Relaxed structures from a DFT study of one Nb atom on free-standing monolayer 1H-WS2 with O in place of one S of the upper face

They can include metastable forms and reference structures, such as a clean host or a free molecule. Learned potentials proposed many of the starting structures, and made any amorphous part.

A slab (NbOS53W27, net moment 1 μB), relaxed in r2SCAN+rVV10:
82
Lattice="14.2655 8.2362 0 -14.2655 8.2362 0 0 0 17" pbc="T T F"
S 0.016 0.087 6.393
S 1.629 2.79 6.528
S -11.049 8.24 6.539
S -1.607 2.76 6.563
S 4.79 2.765 6.595
S -6.339 5.466 6.64
S -3.172 5.48 6.623
S 0.014 5.52 6.59
S 3.199 5.526 6.613
S 6.368 5.514 6.649
S -7.906 8.227 6.612
S -4.755 8.221 6.624
S -1.567 8.242 6.63
S 1.604 8.263 6.649
S -6.32 10.99 6.636
S 1.605 13.686 6.575
S 4.767 13.712 6.626
S 7.952 8.249 6.683
S 11.104 8.183 6.679
S 4.772 8.263 6.669
S 9.509 10.948 6.66
S -3.163 10.984 6.662
S -0.004 10.99 6.681
S 3.151 10.997 6.682
S 6.342 10.976 6.673
S -4.711 13.744 6.708
S -1.585 13.706 6.702
W 1.597 0.931 8.029
W 0.05 14.805 7.998
W -1.501 0.927 8.082
W 0.017 3.66 8.113
W 3.186 3.67 8.144
W -11.105 6.426 8.145
W -9.507 9.161 8.147
W -3.154 3.645 8.186
W -6.329 3.653 8.224
W -7.927 6.405 8.191
W -4.753 6.391 8.192
W -1.575 6.397 8.175
W 1.598 6.409 8.18
W 4.767 6.415 8.208
W 7.933 6.417 8.235
W -6.34 9.146 8.187
W -3.172 9.122 8.191
W 0.008 9.145 8.219
W 9.552 9.138 8.237
W 3.176 9.164 8.234
W 6.358 9.157 8.243
W -7.916 11.901 8.19
W -4.758 11.885 8.231
W 1.555 11.929 8.24
W 4.752 11.911 8.224
W -1.59 11.86 8.27
W -3.12 14.596 8.317
O 0.072 0.086 9.16
S -1.516 2.713 9.695
S 1.581 2.704 9.659
S 4.745 2.743 9.723
S -3.152 5.475 9.746
S 0.014 5.459 9.717
S 3.17 5.473 9.741
S -7.944 8.245 9.738
S -11.145 8.27 9.674
S 1.475 13.886 9.738
S -4.717 2.742 9.782
S -9.541 5.528 9.752
S -6.34 5.496 9.766
S 6.336 5.483 9.774
S 9.472 5.476 9.811
S -4.764 8.214 9.752
S -1.583 8.207 9.759
S 1.591 8.216 9.775
S 4.762 8.234 9.792
S 7.96 8.243 9.808
S 11.32 8.228 9.849
S -3.207 10.894 9.782
S -6.357 10.963 9.768
S 0.011 10.962 9.81
S 3.159 11.013 9.793
S 6.343 10.997 9.794
S -1.924 13.391 10.159
Nb -0.624 15.22 10.607

A slab (NbOS53W27, net moment 1 μB), relaxed in r2SCAN+rVV10:
82
Lattice="14.2655 8.2362 0 -14.2655 8.2362 0 0 0 17" pbc="T T F"
S -0.031 0.095 6.392
S -1.644 2.798 6.528
S 11.034 8.248 6.539
S -4.805 2.773 6.595
S 1.592 2.768 6.563
S -6.383 5.522 6.648
S -3.214 5.534 6.613
S -0.029 5.529 6.59
S 3.157 5.488 6.623
S 6.324 5.474 6.64
S 9.483 5.484 6.626
S 4.74 8.229 6.624
S 7.891 8.235 6.613
S -1.62 8.271 6.649
S 1.551 8.25 6.63
S 6.304 10.998 6.636
S -1.62 13.694 6.575
S -11.119 8.191 6.679
S -7.968 8.257 6.683
S -4.788 8.271 6.669
S -9.524 10.956 6.66
S -6.358 10.984 6.673
S -3.166 11.005 6.682
S -0.011 10.998 6.68
S 3.148 10.992 6.662
S 1.57 13.713 6.7
S 4.696 13.752 6.708
W -1.611 0.939 8.029
W -0.064 14.812 7.997
W 1.485 0.934 8.082
W -3.201 3.678 8.144
W -0.032 3.668 8.113
W 11.09 6.434 8.145
W 9.492 9.169 8.147
W 3.139 3.654 8.186
W 6.314 3.661 8.224
W -7.949 6.425 8.235
W -4.782 6.423 8.208
W -1.613 6.416 8.179
W 1.56 6.405 8.175
W 4.738 6.399 8.192
W 7.912 6.413 8.192
W -9.567 9.146 8.237
W 3.157 9.13 8.19
W -6.373 9.165 8.243
W -3.191 9.172 8.234
W -0.023 9.153 8.219
W 6.325 9.154 8.187
W -4.767 11.919 8.224
W -1.57 11.937 8.239
W 4.743 11.893 8.231
W 7.9 11.909 8.19
W 1.575 11.868 8.269
W 3.103 14.603 8.317
O -0.087 0.092 9.16
S -1.596 2.712 9.658
S 1.501 2.722 9.694
S -4.76 2.751 9.723
S -3.185 5.481 9.741
S -0.029 5.467 9.717
S 3.137 5.484 9.746
S 7.929 8.253 9.738
S 11.13 8.278 9.674
S -1.49 13.894 9.738
S 4.701 2.75 9.782
S -9.488 5.484 9.81
S -6.351 5.491 9.774
S 6.325 5.504 9.767
S 9.526 5.536 9.752
S -11.336 8.236 9.848
S -4.777 8.242 9.792
S -1.606 8.224 9.775
S 1.568 8.215 9.759
S 4.748 8.222 9.752
S -7.976 8.251 9.808
S 3.192 10.902 9.781
S -6.359 11.005 9.794
S -3.174 11.021 9.793
S -0.026 10.97 9.809
S 6.342 10.971 9.768
S 1.908 13.399 10.159
Nb 0.607 15.227 10.608

A slab (NbOS53W27, net moment 3 μB), relaxed in r2SCAN+rVV10:
82
Lattice="14.2655 8.2362 0 -14.2655 8.2362 0 0 0 17" pbc="T T F"
S -0.001 16.45 6.114
S -11.104 8.232 6.246
S 11.102 8.232 6.246
S -1.575 13.698 6.234
S 1.572 13.698 6.234
S -1.572 2.73 6.311
S 1.57 2.73 6.311
S -0.001 5.447 6.336
S -6.338 5.472 6.282
S -3.172 5.466 6.293
S 3.17 5.466 6.293
S 6.336 5.472 6.282
S -7.934 8.22 6.276
S -4.757 8.211 6.286
S -1.587 8.207 6.289
S 1.585 8.207 6.29
S 4.755 8.211 6.287
S 7.931 8.22 6.276
S -0.001 10.948 6.27
S -9.514 10.966 6.28
S -6.342 10.958 6.276
S -3.168 10.958 6.271
S 3.165 10.958 6.271
S 6.34 10.958 6.276
S 9.512 10.966 6.28
S -4.76 13.703 6.257
S 4.758 13.703 6.257
W -7.936 6.386 7.835
W 7.934 6.386 7.835
W -12.746 9.069 7.778
W -9.528 9.13 7.836
W -6.347 9.131 7.843
W -3.172 9.137 7.846
W -0.001 9.131 7.85
W 3.17 9.137 7.846
W 6.345 9.131 7.843
W 9.526 9.13 7.836
W 12.743 9.069 7.778
W -7.922 11.874 7.843
W -4.751 11.88 7.831
W -1.577 11.887 7.824
W 1.575 11.887 7.824
W 4.748 11.88 7.831
W 7.92 11.874 7.843
W -3.158 14.623 7.801
W 3.155 14.623 7.801
W -0.001 14.681 7.756
W -3.183 3.636 7.852
W -0.001 3.623 7.897
W 3.18 3.636 7.853
W -4.759 6.383 7.854
W -1.603 6.388 7.863
W 1.601 6.388 7.863
W 4.757 6.383 7.855
O -0.001 16.422 8.859
S -6.356 5.47 9.406
S -3.18 5.46 9.426
S 3.178 5.46 9.427
S 6.354 5.47 9.407
S -11.153 8.196 9.373
S -7.944 8.214 9.401
S -4.762 8.221 9.41
S -1.594 8.233 9.417
S 1.592 8.233 9.417
S 4.759 8.221 9.41
S 7.942 8.214 9.401
S 11.151 8.196 9.373
S -9.5 10.95 9.409
S -6.332 10.964 9.402
S -3.161 10.981 9.397
S -0.001 10.979 9.396
S 3.159 10.981 9.397
S 6.33 10.964 9.402
S 9.498 10.95 9.409
S -4.732 13.715 9.385
S 4.73 13.715 9.385
S -1.548 13.757 9.36
S 1.546 13.757 9.36
S -1.647 2.601 9.461
S 1.644 2.601 9.461
S -0.001 5.556 9.496
Nb -0.001 3.602 10.886

A slab (NbOS53W27, net moment 3 μB), relaxed in r2SCAN+rVV10:
82
Lattice="14.2655 8.2362 0 -14.2655 8.2362 0 0 0 17" pbc="T T F"
Nb -0.002 14.566 6.125
S -0.001 0.114 7.437
S -1.672 13.666 7.599
S 1.67 13.666 7.599
S -4.766 2.755 7.731
S -1.607 2.759 7.687
S 1.605 2.759 7.687
S 4.764 2.755 7.731
S -9.483 5.486 7.712
S -6.335 5.492 7.746
S -3.175 5.491 7.741
S -0.001 5.497 7.725
S 3.173 5.491 7.741
S 6.333 5.492 7.746
S 9.481 5.486 7.712
S -7.92 8.24 7.736
S -1.591 8.226 7.742
S 1.589 8.227 7.742
S 7.918 8.24 7.737
S -11.081 8.262 7.673
S 11.079 8.262 7.673
S -6.344 10.978 7.743
S -3.182 10.961 7.727
S -0.001 10.955 7.708
S 3.179 10.961 7.727
S 6.342 10.978 7.743
S -4.759 8.231 7.751
S 4.756 8.231 7.751
W -0.001 14.717 9.11
W -1.536 0.888 9.186
W 1.534 0.887 9.186
W -11.094 6.428 9.236
W 11.092 6.428 9.236
W -3.167 3.648 9.289
W -0.001 3.641 9.257
W 3.165 3.648 9.289
W -6.342 3.661 9.307
W 6.34 3.661 9.307
W -7.929 6.408 9.298
W -4.754 6.401 9.314
W -1.585 6.395 9.302
W 1.583 6.395 9.302
W 4.752 6.401 9.314
W 7.927 6.408 9.298
W -3.171 9.149 9.307
W -0.001 9.146 9.296
W 3.169 9.15 9.307
W -9.525 9.156 9.281
W -6.344 9.151 9.31
W 6.342 9.151 9.31
W 9.522 9.155 9.281
W -4.751 11.901 9.291
W -1.575 11.889 9.265
W 1.572 11.889 9.265
W 4.748 11.901 9.291
O -0.001 16.455 10.218
S -1.521 13.804 10.744
S 1.519 13.804 10.743
S -1.553 2.671 10.812
S 1.551 2.671 10.812
S 9.543 5.509 10.839
S -11.173 8.239 10.803
S 11.171 8.239 10.803
S -0.001 10.996 10.843
S 4.72 13.746 10.839
S -6.349 5.491 10.871
S -3.162 5.469 10.868
S -0.001 5.453 10.851
S 3.16 5.469 10.868
S 6.347 5.491 10.871
S -7.951 8.239 10.861
S -4.756 8.237 10.875
S -1.582 8.231 10.866
S 1.579 8.231 10.866
S 4.754 8.237 10.875
S 7.948 8.239 10.862
S -9.524 10.971 10.858
S -6.332 10.988 10.867
S -3.152 11.003 10.853
S 3.15 11.003 10.853
S 6.33 10.988 10.867
S 9.522 10.971 10.858

A slab (NbOS53W27, net moment 3 μB), relaxed in r2SCAN+rVV10:
82
Lattice="14.2655 8.2362 0 -14.2655 8.2362 0 0 0 17" pbc="T T F"
Nb -0.001 3.642 6.162
S -0.001 16.43 7.495
S -1.696 2.664 7.561
S 1.694 2.664 7.561
S -0.001 5.574 7.596
S -6.35 5.473 7.707
S -3.189 5.478 7.68
S 3.187 5.478 7.68
S 6.348 5.473 7.707
S -11.08 8.207 7.65
S -7.924 8.216 7.704
S -4.761 8.223 7.712
S -1.597 8.236 7.697
S 1.594 8.236 7.697
S 4.759 8.223 7.712
S 7.922 8.217 7.704
S 11.078 8.207 7.65
S -9.481 10.962 7.688
S -6.334 10.96 7.712
S -3.17 10.965 7.707
S -0.001 10.958 7.699
S 3.168 10.965 7.707
S 6.332 10.96 7.712
S 9.479 10.962 7.688
S -4.762 13.699 7.694
S -1.579 13.69 7.661
S 1.577 13.69 7.661
S 4.76 13.699 7.694
W -0.001 3.616 9.144
W -12.74 9.074 9.149
W 12.738 9.074 9.148
W -3.182 3.636 9.23
W 3.18 3.636 9.23
W -1.603 6.388 9.241
W 1.6 6.388 9.241
W -9.528 9.132 9.247
W 9.526 9.132 9.247
W -3.156 14.626 9.229
W 3.154 14.626 9.229
W -0.001 14.686 9.167
W -7.936 6.388 9.268
W -4.76 6.384 9.265
W 4.757 6.384 9.265
W 7.934 6.388 9.268
W -6.346 9.132 9.276
W -3.171 9.138 9.273
W -0.001 9.131 9.263
W 3.169 9.138 9.273
W 6.344 9.132 9.276
W -7.921 11.876 9.27
W -4.75 11.881 9.272
W -1.577 11.888 9.258
W 1.574 11.888 9.258
W 4.747 11.881 9.272
W 7.919 11.876 9.27
O -0.001 16.448 10.238
S -1.536 2.67 10.718
S 1.534 2.67 10.718
S -0.001 5.412 10.746
S -6.345 5.473 10.832
S -3.163 5.45 10.812
S 3.161 5.45 10.812
S 6.343 5.473 10.832
S -11.177 8.226 10.777
S -7.952 8.221 10.829
S -4.756 8.213 10.836
S -1.583 8.202 10.825
S 1.581 8.202 10.825
S 4.754 8.213 10.836
S 7.95 8.221 10.829
S 11.175 8.226 10.777
S -9.53 10.957 10.815
S -6.338 10.965 10.838
S -3.157 10.977 10.834
S -0.001 10.97 10.826
S 3.155 10.977 10.834
S 6.336 10.965 10.838
S 9.528 10.957 10.815
S -4.728 13.723 10.82
S 4.726 13.723 10.82
S -1.542 13.769 10.786
S 1.539 13.769 10.786

A slab (NbOS53W27, net moment 3 μB), relaxed in r2SCAN+rVV10:
82
Lattice="14.2655 8.2362 0 -14.2655 8.2362 0 0 0 17" pbc="T T F"
Nb -1.632 0.963 6.125
S -14.148 8.19 7.436
S -1.575 2.86 7.6
S 11.019 8.203 7.599
S -4.759 2.769 7.707
S 1.634 2.756 7.673
S -9.485 5.498 7.725
S -6.327 5.51 7.741
S -3.163 5.52 7.726
S 0.029 5.528 7.712
S 3.196 5.505 7.737
S 6.354 5.5 7.742
S -7.904 8.25 7.741
S 7.921 8.247 7.726
S -11.054 8.257 7.687
S -1.568 8.251 7.742
S 1.608 8.251 7.746
S -9.478 10.995 7.731
S -6.323 10.986 7.745
S -3.151 10.984 7.736
S 0.023 10.978 7.731
S 3.188 10.988 7.741
S 6.349 10.992 7.741
S -4.755 13.715 7.711
S -1.551 13.711 7.672
S 1.606 13.712 7.687
S 4.769 8.247 7.75
S -4.739 8.251 7.75
W -1.502 0.888 9.11
W 0.039 3.662 9.236
W -12.71 9.132 9.186
W -3.133 14.639 9.235
W 0.02 14.709 9.185
W -6.326 3.674 9.295
W -3.163 3.664 9.264
W 3.187 3.657 9.281
W 6.36 3.671 9.306
W -11.093 6.426 9.256
W -7.916 6.42 9.302
W -4.737 6.417 9.307
W -1.565 6.409 9.29
W 1.605 6.413 9.298
W 4.773 6.414 9.31
W 7.951 6.418 9.29
W -9.504 9.164 9.289
W -6.326 9.162 9.313
W -3.149 9.164 9.309
W 0.019 9.161 9.306
W 3.186 9.166 9.313
W 6.358 9.162 9.307
W 9.529 9.175 9.264
W -4.733 11.908 9.298
W -1.555 11.916 9.28
W 1.596 11.917 9.289
W 4.766 11.913 9.302
O 0.004 0.019 10.218
S -1.532 2.66 10.743
S 11.213 8.264 10.743
S -4.723 2.748 10.842
S 1.569 2.688 10.803
S 0.018 5.462 10.839
S 9.563 5.521 10.838
S -11.157 8.255 10.812
S -1.525 13.802 10.802
S 1.556 13.803 10.811
S 4.759 2.75 10.858
S -9.523 5.52 10.851
S -6.328 5.499 10.866
S -3.142 5.474 10.852
S 3.18 5.479 10.861
S 6.37 5.505 10.866
S -7.929 8.249 10.867
S -4.735 8.246 10.875
S -1.564 8.235 10.866
S 1.601 8.24 10.871
S 4.775 8.246 10.875
S 7.972 8.252 10.852
S -6.317 10.998 10.871
S -3.136 11.011 10.861
S 0.016 11.008 10.858
S 3.176 11.011 10.867
S 6.357 10.998 10.866

A slab (NbOS53W27, net moment 3 μB), relaxed in r2SCAN+rVV10:
82
Lattice="14.2655 8.2362 0 -14.2655 8.2362 0 0 0 17" pbc="T T F"
S -0.001 0.026 6.004
S -11.044 8.209 6.026
S 11.042 8.208 6.026
S -4.759 2.76 6.093
S -1.593 2.787 6.052
S 1.591 2.787 6.052
S 4.757 2.76 6.093
S -9.502 5.485 6.091
S -6.333 5.498 6.105
S -3.175 5.493 6.113
S -0.001 5.509 6.103
S 3.172 5.493 6.113
S 6.331 5.498 6.105
S 9.5 5.485 6.091
S -7.909 8.24 6.095
S -4.746 8.245 6.115
S -1.584 8.247 6.12
S 1.581 8.247 6.12
S 4.743 8.245 6.115
S 7.907 8.24 6.096
S -6.338 10.985 6.106
S -3.159 10.995 6.112
S -0.001 10.996 6.116
S 3.157 10.995 6.112
S 6.336 10.985 6.106
S -1.558 13.752 6.09
S 1.555 13.752 6.09
W -12.651 9.142 7.536
W 12.649 9.142 7.536
W -0.001 3.654 7.63
W -11.101 6.417 7.632
W 11.098 6.417 7.632
W -9.51 9.154 7.64
W 9.508 9.154 7.641
W -0.001 14.754 7.642
W -3.175 3.65 7.662
W 3.172 3.649 7.662
W -6.342 3.666 7.666
W 6.34 3.666 7.666
W -7.925 6.411 7.66
W -4.755 6.411 7.677
W -1.586 6.407 7.677
W 1.584 6.407 7.677
W 4.752 6.411 7.677
W 7.923 6.411 7.66
W -6.338 9.157 7.671
W -3.166 9.166 7.681
W -0.001 9.166 7.683
W 3.164 9.166 7.681
W 6.336 9.157 7.671
W -4.753 11.905 7.667
W -1.576 11.93 7.67
W 1.574 11.93 7.67
W 4.751 11.905 7.667
S -1.55 2.692 9.225
S 1.548 2.692 9.225
S -9.525 5.507 9.215
S -6.347 5.495 9.232
S -3.171 5.481 9.234
S -0.001 5.472 9.223
S 3.168 5.481 9.234
S 6.344 5.496 9.232
S 9.522 5.507 9.215
S -11.133 8.236 9.178
S -7.938 8.241 9.221
S -4.755 8.246 9.239
S -1.585 8.242 9.243
S 1.583 8.242 9.243
S 4.753 8.246 9.239
S 7.936 8.241 9.221
S 11.13 8.236 9.178
S -9.507 10.972 9.221
S -6.339 10.99 9.231
S -3.162 11.01 9.236
S -0.001 11.012 9.239
S 3.159 11.01 9.236
S 6.337 10.99 9.231
S 9.505 10.972 9.221
S -1.559 13.808 9.206
S 1.557 13.808 9.206
Nb -0.001 0.663 9.756
O -0.001 15.956 10.996

A slab (NbOS53W27, net moment 5 μB), relaxed in r2SCAN+rVV10:
82
Lattice="14.2655 8.2362 0 -14.2655 8.2362 0 0 0 17" pbc="T T F"
S -0.002 15.824 5.766
Nb -0.001 0.749 7.435
S -1.561 2.698 8.039
S 1.557 2.698 8.039
S -9.519 5.503 8.076
S -6.345 5.498 8.079
S -3.172 5.481 8.076
S -0.001 5.483 8.072
S 3.17 5.481 8.076
S 6.343 5.498 8.079
S 9.517 5.504 8.076
S -11.137 8.247 8.084
S -7.941 8.246 8.084
S -4.755 8.247 8.079
S -1.586 8.245 8.073
S 1.584 8.244 8.073
S 4.753 8.247 8.079
S 7.939 8.246 8.084
S 11.135 8.248 8.085
S -9.505 10.978 8.079
S -6.339 10.989 8.08
S -3.158 11.009 8.074
S -0.001 11.006 8.068
S 3.156 11.009 8.074
S 6.337 10.989 8.08
S 9.503 10.978 8.079
S -1.553 13.792 8.056
S 1.551 13.792 8.055
W -3.167 3.637 9.635
W -0.002 3.644 9.641
W 3.165 3.636 9.635
W -6.34 3.666 9.642
W 6.338 3.666 9.642
W -11.116 6.426 9.633
W -7.933 6.414 9.643
W -4.753 6.409 9.637
W -1.585 6.402 9.631
W 1.582 6.402 9.631
W 4.751 6.409 9.637
W 7.931 6.414 9.643
W 11.115 6.426 9.633
W -6.344 9.158 9.642
W -3.165 9.17 9.636
W -0.001 9.167 9.633
W 3.163 9.17 9.636
W 6.342 9.158 9.642
W -4.748 11.911 9.638
W -1.568 11.942 9.63
W 1.566 11.942 9.63
W 4.746 11.91 9.637
W -0.001 14.825 9.559
W -12.729 9.103 9.674
W 12.728 9.105 9.674
W -9.531 9.158 9.651
W 9.529 9.158 9.651
O -0.001 0.03 10.749
S -1.558 2.725 11.216
S 1.555 2.724 11.215
S -4.745 2.753 11.207
S 4.743 2.753 11.207
S -9.528 5.501 11.199
S -6.341 5.499 11.203
S -3.167 5.475 11.194
S -0.001 5.483 11.193
S 3.165 5.475 11.194
S 6.339 5.499 11.203
S 9.526 5.501 11.199
S -11.117 8.213 11.234
S -7.933 8.244 11.206
S -4.749 8.246 11.199
S -1.583 8.243 11.193
S 1.581 8.242 11.193
S 4.747 8.245 11.199
S 7.932 8.244 11.206
S 11.116 8.214 11.233
S -6.336 10.991 11.202
S -3.15 11.013 11.195
S -0.001 11.012 11.191
S 3.148 11.012 11.195
S 6.334 10.991 11.202
S -1.519 13.817 11.17
S 1.517 13.817 11.17

A slab (NbOS53W27, net moment 3 μB), relaxed in r2SCAN+rVV10:
82
Lattice="14.2655 8.2362 0 -14.2655 8.2362 0 0 0 17" pbc="T T F"
S -0.004 15.817 5.769
Nb 0.001 0.747 7.434
S -1.56 2.698 8.036
S 1.559 2.698 8.038
S -9.519 5.503 8.074
S -6.345 5.497 8.077
S -3.172 5.48 8.074
S -0.001 5.483 8.07
S 3.17 5.48 8.074
S 6.343 5.497 8.077
S 9.517 5.503 8.073
S -11.138 8.246 8.082
S -7.941 8.245 8.081
S -4.755 8.246 8.076
S -1.586 8.244 8.071
S 1.584 8.244 8.071
S 4.753 8.246 8.076
S 7.939 8.245 8.081
S 11.135 8.247 8.081
S -9.505 10.978 8.077
S -6.339 10.988 8.078
S -3.158 11.008 8.071
S -0.001 11.005 8.066
S 3.156 11.008 8.071
S 6.337 10.988 8.078
S 9.503 10.978 8.077
S -1.553 13.79 8.053
S 1.551 13.79 8.054
W -3.167 3.636 9.633
W -0.001 3.643 9.638
W 3.165 3.636 9.633
W -6.34 3.666 9.64
W 6.338 3.665 9.64
W -11.117 6.425 9.63
W -7.933 6.413 9.64
W -4.753 6.409 9.635
W -1.585 6.402 9.629
W 1.583 6.402 9.629
W 4.751 6.409 9.635
W 7.931 6.413 9.64
W 11.115 6.425 9.63
W -9.532 9.158 9.648
W -6.344 9.157 9.639
W -3.165 9.169 9.633
W -0.001 9.167 9.631
W 3.163 9.169 9.634
W 6.342 9.157 9.639
W 9.529 9.158 9.648
W -4.748 11.91 9.635
W -1.568 11.941 9.628
W 1.566 11.941 9.628
W 4.746 11.91 9.635
W -0.001 14.824 9.556
W -12.73 9.103 9.673
W 12.728 9.104 9.672
O -0.001 0.029 10.747
S -1.558 2.724 11.213
S 1.555 2.724 11.213
S -4.745 2.752 11.204
S 4.743 2.752 11.205
S -9.528 5.5 11.196
S -6.341 5.499 11.201
S -3.167 5.474 11.191
S -0.001 5.483 11.191
S 3.165 5.475 11.192
S 6.339 5.499 11.201
S 9.526 5.501 11.196
S -11.117 8.213 11.231
S -7.934 8.244 11.204
S -4.749 8.245 11.196
S -1.583 8.242 11.191
S 1.581 8.242 11.191
S 4.747 8.245 11.197
S 7.932 8.243 11.204
S 11.115 8.213 11.231
S -6.336 10.99 11.2
S -3.151 11.012 11.193
S -0.001 11.011 11.189
S 3.148 11.012 11.193
S 6.334 10.99 11.2
S -1.519 13.816 11.168
S 1.517 13.816 11.168

A slab (NbOS53W27, net moment 5 μB), relaxed in r2SCAN+rVV10:
82
Lattice="14.2655 8.2362 0 -14.2655 8.2362 0 0 0 17" pbc="T T F"
S 1.568 2.855 6.538
S -11.01 8.167 6.538
S -4.74 2.752 6.63
S 4.766 2.752 6.558
S -6.328 5.48 6.616
S -3.157 5.463 6.635
S -0.012 5.495 6.627
S 3.174 5.539 6.574
S 6.339 5.506 6.57
S 9.511 5.491 6.58
S -7.883 8.215 6.575
S -4.731 8.213 6.599
S -1.573 8.23 6.617
S 1.582 8.253 6.616
S 4.748 8.27 6.599
S 7.923 8.251 6.594
S 11.107 8.25 6.623
S -6.328 10.973 6.57
S -3.159 10.972 6.594
S 0.013 10.992 6.63
S 3.153 11.008 6.635
S 6.341 10.996 6.618
S -1.567 13.73 6.623
S 4.752 13.716 6.628
S 0.065 0.038 6.729
S -1.585 2.701 6.668
S 1.546 13.75 6.668
W 1.813 1.048 8.044
W 3.173 3.711 8.122
W 6.348 3.665 8.122
W 4.761 6.427 8.145
W 7.92 6.407 8.142
W -9.467 9.13 8.122
W -6.32 9.146 8.145
W -4.758 11.892 8.142
W -3.161 3.643 8.214
W -6.336 3.659 8.187
W 0.002 3.667 8.195
W -11.09 6.405 8.195
W -7.91 6.408 8.171
W -4.745 6.395 8.181
W -1.585 6.408 8.192
W 1.594 6.419 8.171
W 11.077 6.395 8.166
W -3.164 9.146 8.167
W 9.497 9.147 8.177
W 12.653 9.096 8.234
W 0.001 9.157 8.187
W 3.166 9.166 8.181
W 6.339 9.16 8.167
W -1.596 11.887 8.177
W 1.574 11.914 8.214
W 4.756 11.896 8.193
W -0.063 14.646 8.234
O 13.738 7.932 9.629
S 4.768 2.754 9.67
S -9.49 5.489 9.747
S -6.336 5.493 9.745
S 0.008 5.511 9.747
S 3.195 5.511 9.716
S 6.34 5.486 9.698
S 9.486 5.477 9.713
S -7.897 8.248 9.716
S -4.751 8.238 9.728
S -1.588 8.243 9.747
S 1.589 8.239 9.745
S 4.759 8.24 9.728
S 7.908 8.222 9.725
S -6.345 10.984 9.698
S -3.191 10.974 9.724
S 6.345 10.976 9.747
S -1.559 2.696 9.785
S 1.612 2.832 9.77
S -3.166 5.487 9.76
S -11.009 8.217 9.771
S 11.027 8.207 9.754
S -0.015 10.982 9.757
S 3.168 10.987 9.76
S 9.503 10.969 9.757
S -1.645 13.682 9.754
S 1.555 13.775 9.785
Nb 0.947 0.549 10.462

A slab (NbOS53W27, net moment 3 μB), relaxed in r2SCAN+rVV10:
82
Lattice="14.2655 8.2362 0 -14.2655 8.2362 0 0 0 17" pbc="T T F"
S -11.057 7.758 5.893
W -11.135 9.118 7.541
S 4.701 2.74 7.835
S 1.606 2.751 7.829
S 14.228 8.22 7.771
S -1.625 2.728 7.885
S -9.544 5.549 7.91
S -6.364 5.5 7.925
S -3.196 5.487 7.913
S -0.029 5.484 7.899
S 3.151 5.501 7.895
S 6.32 5.48 7.901
S 9.483 5.483 7.887
S -4.775 8.233 7.931
S -1.606 8.242 7.908
S 1.562 8.242 7.899
S 4.732 8.246 7.897
S 7.897 8.245 7.894
S 11.058 8.244 7.867
S -6.348 10.961 7.919
S -3.189 10.979 7.908
S -0.016 10.997 7.896
S 3.144 11.005 7.894
S 6.312 11.003 7.902
S 9.482 10.988 7.904
S -1.604 13.716 7.867
S 1.572 13.781 7.878
S -7.935 8.236 7.959
W 11.077 6.41 9.434
W -11.133 6.517 9.435
W 12.677 9.104 9.404
W -0.042 14.694 9.397
W -3.187 3.645 9.466
W -0.03 3.635 9.453
W 3.157 3.672 9.466
W -7.951 6.412 9.494
W -4.769 6.4 9.489
W -1.605 6.405 9.467
W 1.562 6.401 9.457
W 4.733 6.408 9.457
W 7.906 6.41 9.453
W -6.346 9.15 9.509
W -3.182 9.155 9.48
W -0.017 9.164 9.463
W 3.146 9.168 9.458
W 6.315 9.163 9.46
W 9.489 9.151 9.455
W -7.94 11.878 9.469
W -4.771 11.901 9.469
W -1.601 11.911 9.458
W 1.562 11.937 9.451
W 4.721 11.924 9.459
W 7.901 11.899 9.472
Nb 1.442 0.868 9.577
W -9.489 9.158 9.559
O 14.133 8.171 10.524
S -1.584 2.681 11.006
S -6.361 5.478 11.047
S -3.175 5.472 11.038
S -0.028 5.469 11.017
S 3.15 5.5 11.024
S 6.328 5.486 11.017
S 9.5 5.507 11.015
S -1.59 8.239 11.033
S 1.566 8.24 11.02
S 4.731 8.245 11.019
S 7.904 8.239 11.019
S 11.105 8.231 11.001
S -6.357 11.001 11.046
S -3.178 10.999 11.033
S -0.01 11.009 11.018
S 3.136 11.011 11.017
S 6.302 10.995 11.026
S 9.492 10.971 11.028
S -1.586 13.771 11.001
S 1.552 13.814 10.985
S 4.674 13.763 11.014
S 1.554 2.793 11.068
S 4.732 2.781 11.053
S -11.11 8.245 11.107
S -7.897 8.197 11.106
S -4.749 8.232 11.056
